Calculated properties

When monoclinic ordered Sn0.5Ge0.5S0.75Te0.25 [Pm, no. 6] is calculated with rev-vdW-DF2, the mean interlayer spacing ⟨d⟩ is 10.88 Å.
When orthorhombic ordered ZnS0.6Se0.2Te0.2 [Imm2, no. 44] is calculated with DFT (r2SCAN) (remark: doubtful), the hole effective mass (harmonic mean over directions) is 0.492 m_0.
We ran HSE06@PBE on the (100) surface plane of orthorhombic ordered Ga0.8Al0.2P0.2As0.8 [Imm2, no. 44] (8.0 Å thick film) and found that its ionisation energy is 5.50 eV.
We ran MACE-MPA-0 (machine-learned potential) on a neutral Ga vacancy defect in rhombohedral InGaNAs [R3m, no. 160] (28-atom simulation cell, with respect to the elemental phases) and found that its defect formation enthalpy ΔHf is 2.53 eV.
In the lab, YNi2B2C (I4/mmm) shows a = 3.527, c = 10.553 Å (100 K). We ran DFT-PBEsol on tetragonal YNi2B2C [I4/mmm, no. 139] and found that its cell length a is 3.501 Å, its lattice parameter c is 10.34 Å, its mass per unit volume is 6.289 g/cc, its mean NN distance is 1.847 Å and its shortest interatomic distance is 1.493 Å.
We ran HSE06@PBE on the (100) surface plane of orthorhombic ordered Hf0.5Zr0.5O2 [Pmmn, no. 59] (7.2 Å thick film) and found that its calculated band gap is 5.45 eV.
When the (001) surface plane of orthorhombic NiSi [Pnma, no. 62] (11.0 Å thick film) is calculated with DFT (LDA) (remark: doubtful: it includes the strain energy of another functional's geometry), the surface formation energy is 2.18 J/m².
We ran DFT (LDA) on a neutral Ta vacancy defect in rhombohedral Ta2NbN3 [R32, no. 155] (24-atom simulation cell, with respect to the elemental phases) (remark: doubtful) and found that its defect formation enthalpy ΔHf is 4.00 eV.
When a (001) slab of MnB (~8 Å thick, outermost Mn replaced by Cr) is calculated with DFT-PBE, the magnetic moment per atom is 0.62 μB/atom.
We ran HSE06@PBE on the (010) surface plane of orthorhombic Ag2SO4 [Fddd, no. 70] (5.7 Å thick film) and found that its electron affinity (EA) is 4.54 eV.
We ran DFT (LDA) on the (001) surface plane of ST12 Ge (H-capped slab of thickness 7.1 Å) and found that its electron affinity (EA) is 3.39 eV.
When the (100) surface plane of beta-tin-type InSb (14.5 Å thick film) is calculated with PET-MAD-S 1.6 (machine-learned potential), the surface formation energy is 0.39 J/m².
We ran DFT (r2SCAN) on the (11-20) surface of MgS2 [R-3m] (3.9 Å film) (remark: doubtful: it includes the strain energy of another functional's geometry) and found that its surface formation energy is 0.53 J/m².
We ran DFT-PBE on tetragonal Ga4Bi3Sb [I4mm, no. 107] and found that its longitudinal sound speed in the polycrystalline material is 2.498 km/s, its transverse elastic wave velocity in the polycrystal is 1.210 km/s and its Debye temperature (elastic) is 134.7 K.
When rhombohedral LiAgBi2O6 [R3, no. 146] is calculated with DFT-PBEsol, the average volume per atom is 13.6 A^3/atom.
We ran DFT (LDA) on monoclinic TiGeSi [C2/c, no. 15] (remark: doubtful: it includes the strain energy of another functional's geometry) and found that its heat of formation is -0.52 eV per atom.